## NbSiSe [P4/nmm, tetragonal], neutral Se monovacancy, calculated in a cell of 48 atoms
LDA results
density of states within about 0.4 eV of the Fermi level: 0.457 states/eV per atom